formula; symmetry; system; functional; remark; result
CaIr₂In₂; I4/mmm, tetragonal; uniaxial strain ∥ [001]: +1%; DFT-r2SCAN; -; calculated band gap 0.00 eV
Mg₃Sn₂ZnO₆; P4mm, tetragonal; at 4.5 GPa; DFT (LDA); -; hole mass (harmonic mean over directions) 1.699 m_e
Ba₂ScTaO₆; P4/mmm, tetragonal; uniaxial strain ∥ [001]: -1%; PET-OMat-S (machine-learned potential); -; volume 14.3 Å³/atom
Ge3Si3N8; P-6; -; r²SCAN0; -; calculated band gap 5.89 eV
Cd₂Hg₃Te₅; I-4m2, tetragonal; -; Stillinger-Weber (force field); -; "elastic constant C44 19.73 GPa; Poisson's ratio (Hill average) 0.328; longitudinal speed of sound in a polycrystal 2.993 km/s; transverse speed of sound in a polycrystal 1.515 km/s; elastic Debye temperature 156.4 K"
Ca4Ni4Pb; C2/m; -; DFT-r2SCAN; -; mean distance from the Pb site to its 4 nearest neighbours 2.643 Å
AuPTe₂; Pm, monoclinic; -; PBEsol+D3; -; calculated band gap 0.00 eV
TiMo₂TaTe₈; Pmm2, orthorhombic; -; BEEF-vdW; doubtful: it includes the strain energy of another functional's geometry; energy of formation -0.30 eV/atom